When InGa2AsP2 (C2) is calculated with r²SCAN+rVV10, averaged at 300 K, the mean hole effective mass m_h* is 0.43 mₑ.
When cesium lutetium sulfide (CsLuS2) (P63/mmc) is calculated with a calculation of effective masses (r²SCAN on HSE06's structure, without spin-orbit coupling), the mean hole effective mass m_h* is 1.23 mₑ, the electron DOS mass is 1.13 mₑ, the electron effective mass in the lightest direction is 0.45 mₑ, the m*_e along the heaviest axis is 0.54 mₑ, the energy separation to the next conduction band at the CBM is 0.67 eV and the density of states effective mass of holes m_dh is 4.05 mₑ.
We ran a calculation of effective masses (r²SCAN on HSE06's structure, without spin-orbit coupling) on alpha-lithium aluminate and found that its mean hole effective mass m_h* is 1.89 mₑ, its electron DOS mass is 0.54 mₑ, its electron effective mass in the lightest direction is 0.48 mₑ, its m*_e along the heaviest axis is 0.72 mₑ, its energy separation to the next conduction band at the CBM is 1.90 eV and its density of states effective mass of holes m_dh is 7.71 mₑ.
When barium bismuth oxide (BaBi2O4) (C2/m) is calculated with r²SCAN, averaged at 300 K, the mean hole effective mass m_h* is 2.16 mₑ.
We ran r²SCAN+rVV10, averaged at 300 K on thallium antimony sulfide (R-3m) and found that its mean hole effective mass m_h* is 0.21 mₑ.
We ran r²SCAN+rVV10, averaged at 300 K on MgCd(OH)4 (P-3m1) and found that its mean hole effective mass m_h* is 3.26 mₑ.
We ran r²SCAN+rVV10, averaged at 300 K on příbramite (CuSbSe2) (Pnma) and found that its mean hole effective mass m_h* is 1.67 mₑ.
We ran r²SCAN+rVV10, averaged at 300 K on thallium hafnium chloride (Fm-3m) and found that its mean hole effective mass m_h* is 1.52 mₑ.
When pyrite-type magnesium ditelluride is calculated with r²SCAN+rVV10, averaged at 300 K, the mean hole effective mass m_h* is 0.57 mₑ.
When IrTe6Cl3 (R-3c) is calculated with r²SCAN+D4, averaged at 300 K, the mean hole effective mass m_h* is 0.73 mₑ.
When CuSi2AsP2 (Cc) is calculated with r²SCAN+rVV10, averaged at 300 K, the mean hole effective mass m_h* is 0.37 mₑ.
We ran r²SCAN+rVV10, averaged at 300 K on tetragonal potassium chromium trifluoride and found that its mean hole effective mass m_h* is 3.41 mₑ.
We ran r²SCAN+U+rVV10, averaged at 300 K on chromia (R-3c) and found that its mean hole effective mass m_h* is 5.32 mₑ.
We ran r²SCAN, averaged at 300 K on zinc-blende BP (F-43m) and found that its mean hole effective mass m_h* is 0.35 mₑ.
We ran r²SCAN, averaged at 300 K on CdZnGe2O6 (C2/c) and found that its mean hole effective mass m_h* is 4.25 mₑ.
We ran r²SCAN+rVV10, averaged at 300 K on ZnGeSbP (Pna21) and found that its mean hole effective mass m_h* is 0.54 mₑ.
When TlNbOBr4 (C2) is calculated with r²SCAN+rVV10, averaged at 300 K, the mean hole effective mass m_h* is 0.69 mₑ.
We ran r²SCAN, averaged at 300 K on CaY2H4O2 (I4/mmm) and found that its mean hole effective mass m_h* is 0.43 mₑ.
We ran r²SCAN+rVV10, averaged at 300 K on yttrium gallium sulfide (YGaS2) (R-3m) and found that its mean hole effective mass m_h* is 0.28 mₑ.
When barium bismuth aluminum oxide (Ba2BiAlO6) (Fm-3m) is calculated with a calculation of effective masses (r²SCAN on HSE06's structure, without spin-orbit coupling), the mean hole effective mass m_h* is 1.85 mₑ, the electron DOS mass is 0.16 mₑ, the electron effective mass in the lightest direction is 0.17 mₑ, the m*_e along the heaviest axis is 0.17 mₑ, the energy separation to the next conduction band at the CBM is 5.00 eV and the density of states effective mass of holes m_dh is 6.26 mₑ.
When BaBiBS4 (C2/m) is calculated with r²SCAN, averaged at 300 K, the mean hole effective mass m_h* is 1.05 mₑ.
We ran r²SCAN+rVV10, averaged at 300 K on CsSnIBr2 (P4/mbm) and found that its mean hole effective mass m_h* is 0.10 mₑ.
When TlHS (P21) is calculated with a calculation of effective masses (r²SCAN on HSE06+D3's structure, without spin-orbit coupling), the mean hole effective mass m_h* is 0.39 mₑ, the electron DOS mass is 0.81 mₑ, the electron effective mass in the lightest direction is 0.31 mₑ, the m*_e along the heaviest axis is 0.95 mₑ, the energy separation to the next conduction band at the CBM is 0.79 eV and the density of states effective mass of holes m_dh is 0.61 mₑ.
When Mg2ScO2N (I4/mmm) is calculated with r²SCAN, averaged at 300 K, the mean hole effective mass m_h* is 0.38 mₑ.